First-principles data

aluminum nitride (AlN), Sc replacing Al neighboring a H interstitial defect (Sc_{Al}–Hᵢ), charge 0, spin 1/2, about Cs symmetry, nucleus: Al with 4 N at 1.88 to 1.90 Å, 3.95 Å from the atom with the most spin, mean of 2 alike / HSE06 (remark: this charge is never the stable one; the isotropic part lacks core polarization) / a_iso(²⁷Al) 24.5 MHz / axial part b of the aluminum-27 hyperfine interaction (A∥ = A_iso + 2b) 2.76 MHz
alpha-aluminum oxide, Mn replacing Al (MnAl), charge +1, spin 3/2, about C3 symmetry, nucleus: Al with 6 O at 1.84 to 1.99 Å, 2.82 Å from the atom with the most spin, mean of 3 alike / r2SCAN on HSE06 geometries (remark: the isotropic part lacks core polarization) / a_iso(²⁷Al) 4.51 MHz / axial part b of the aluminum-27 hyperfine interaction (A∥ = A_iso + 2b) 1.03 MHz